Computed values

MACE-MPA-0 (machine-learned potential) predicts that BaCaZnBi2 (space group #36) has an enthalpy of formation of -0.71 eV atom⁻¹.
MACE-MPA-0 (machine-learned potential) predicts that Rb2CuMnCl6 (space group #164) has an enthalpy of formation of -1.43 eV atom⁻¹.
SevenNet-0 (machine-learned potential) predicts that Fe3Pd3Ni2 (space group #47) has an enthalpy of formation of 0.00 eV atom⁻¹.
SevenNet-l3i5 (machine-learned potential) gives Ba2GaO4 (space group #139) an enthalpy of formation of -2.16 eV atom⁻¹.
MACE-MPA-0 (machine-learned potential) gives Ti2TaMo (space group #123) an enthalpy of formation of 0.01 eV atom⁻¹.
PET-OMAD-S (machine-learned potential) gives Cd3Zn2S3Te2 (space group #119) an enthalpy of formation of -0.53 eV atom⁻¹.
PET-OMat-S (machine-learned potential) gives HfZrSiSe6 (space group #156) an enthalpy of formation of -0.57 eV atom⁻¹.
N12 predicts that LaSi4C4 (space group #187) has an enthalpy of formation of 0.22 eV atom⁻¹.
DFT (LDA) predicts that ZrAuAg (space group #107) has an enthalpy of formation of -0.41 eV atom⁻¹.
DFT (PBEsol) predicts that TaSi7C3Ge5 (space group #160) has an enthalpy of formation of 0.33 eV atom⁻¹.
DFT (r2SCAN) gives Pu2Rh2In (space group #127) an enthalpy of formation of -0.69 eV atom⁻¹.
r²SCAN-L predicts that Zr2Hf2Ge3 (space group #12) (remark: doubtful: it includes the strain energy of another functional's geometry) has an enthalpy of formation of -0.43 eV atom⁻¹.